DFT results

1. BaRu2GeP (I4mm): HSE06 formation energy per atom -0.84 eV per atom
2. copper iron sulfide (P-4m2, No. 115): PET-OMat-S (machine-learned potential) formation energy per atom -0.28 eV per atom [experiment: CuFeS2 (chalcopyrite, I-42d): formation enthalpy = -194.9 kJ/mol (298 K)]
3. C8H4Sb2 (P2_1/c, No. 14): r2SCAN+D3(BJ) formation energy per atom 0.45 eV per atom
4. Sr3Mn2O5 (Immm, No. 71): r2SCAN formation energy per atom -2.62 eV per atom
5. WCo4Ti5 (P4/mmm, No. 123): PBEsol formation energy per atom -0.32 eV per atom
6. TaMoC2 (P-6m2, No. 187): r2SCAN formation energy per atom -0.26 eV per atom
7. MgSn2S2Se (I4mm, No. 107): HSE06 (remark: doubtful: it includes the strain energy of another functional's geometry) formation energy per atom -0.68 eV per atom
8. Ir2Te (P6_3/mmc, No. 194): SevenNet-l3i5 (machine-learned potential) formation energy per atom 0.22 eV per atom
9. Ge7Si2C (R3m, No. 160): PBEsol formation energy per atom 0.28 eV per atom
10. Cr2C (Pnnm): PBEsol formation energy per atom -0.18 eV per atom
11. In3Ga4BAs8 (P3m1): PET-OMAD-S (machine-learned potential) formation energy per atom -0.10 eV per atom
12. Au2GaAl2 (Cmc2_1, No. 36): SevenNet-l3i5 (machine-learned potential) (remark: doubtful: it relaxed to a cell whose proportions differ from the given one's by over 8%) formation energy per atom -0.29 eV per atom
13. Co3Ge (Fm-3m, No. 225): r2SCAN+rVV10 (remark: doubtful: it includes the strain energy of another functional's geometry) formation energy per atom -0.08 eV per atom
14. MgMnF6 (P312, No. 149): vdW-DF-cx (remark: doubtful: it includes the strain energy of another functional's geometry) formation energy per atom -2.92 eV per atom
15. Mg6SiGe3 (Imma): SevenNet-l3i5 (machine-learned potential) formation energy per atom -0.10 eV per atom
16. CdGa2S2Se2 (P1, No. 1): PET-OMat-S (machine-learned potential) formation energy per atom -0.65 eV per atom